First-principles data

We ran r²SCAN ΔSCF on r²SCAN+rVV10 geometries on a surface Hf atom (bonded to 4 O and 2 F, and to S of the adsorbate; 1.0 Å below the adsorbate-free surface's top heavy atom) beside intact adsorbed EtSH on fluorinated m-HfO₂(001) with 7.6 bridging F/nm² (surface concentration Γ = 0.95 nm⁻²) (remark: its lab check passed, but had no case like this; one of several forms of this termination; the surface is metastable, as it has a lower form; less sure for a transition metal in a compound) and found that its binding energy offset of the hafnium 4f7/2 photoemission peak from the substrate's own peak is -0.03 eV, its Hf 4f7/2 initial-state shift vs. the substrate line is -0.20 eV and its final-state contribution to the Hf 4f7/2 core-level shift relative to the substrate peak is 0.17 eV.